Computed values

r2SCAN run on NaRu(PO4)2 in R-3, #148, Mössbauer signal from 99Ru nuclei finished: isomeric shift of ruthenium referred to Ru metal = 0.00 mm/s, eQV_zz(Ru) = -0.15 mm/s, electric field gradient (EFG) Vzz at ruthenium nuclei = -1.97 ×10²¹ V/m², (Vxx − Vyy)/Vzz at the Ru site = 0.38
r2SCAN run on KHf(CO3)(PO4) in P2_1, #4 finished: size of the Hf NMR quadrupolar coupling CQ = 943 MHz, Hf NQR frequency ν_NQR (highest line) = 189 MHz, electric field gradient (EFG) Vzz at carbon nuclei = 2.71 ×10²¹ V/m², (Vxx − Vyy)/Vzz at the C site = 0.67, electric field gradient (EFG) Vzz at phosphorus nuclei = -0.83 ×10²¹ V/m², (Vxx − Vyy)/Vzz at the P site = 0.67